| Crystal | Space group | Case | Theory | Result |
|---|---|---|---|---|
| monoclinic SrCr2F6 | C2/m | temperature: 300 K | r²SCAN+U | lattice contribution to the thermal conductivity 1.7 W m⁻¹ K⁻¹; lattice thermal conductivity κ_pure of isotopically pure material 1.7 W m⁻¹ K⁻¹; κ_L at 100 nm grain size 1.5 W m⁻¹ K⁻¹; thermal diffusivity of the lattice 0.71 mm²/s; C_V 2.36 MJ/(m³ K); specific-heat-weighted anharmonic phonon linewidth in percent of frequency 6.4 |
| monoclinic ordered CuAlSe0.5S1.5 | C2 | temperature: 600 K | DFT (r2SCAN) | frequency ω at which the normalized cumulative κ_L reaches 50% 35 cm-1; frequency ω at which the normalized cumulative κ_L reaches 90% 65 cm-1 |
| HfZr3O8 | P1 | holes | r²SCAN with spin–orbit coupling | Seebeck coefficient S at T = 600 K and doping concentration 1e+18 cm⁻³ 759 μV/K; Seebeck coefficient S at T = 600 K and doping concentration 1e+19 cm⁻³ 561 μV/K; Seebeck coefficient S at T = 600 K and doping concentration 1e+20 cm⁻³ 366 μV/K; Seebeck coefficient S at T = 600 K and doping concentration 1e+21 cm⁻³ 193 μV/K |
| monoclinic CsDyMo2O8 | P2/c | temperature: 600 K | DFT (r2SCAN) | a-axis phonon thermal conductivity κ_ph 0.50 W m⁻¹ K⁻¹; lattice thermal conductivity along the b axis 0.84 W m⁻¹ K⁻¹; LTC along the c-axis 1.2 W m⁻¹ K⁻¹ |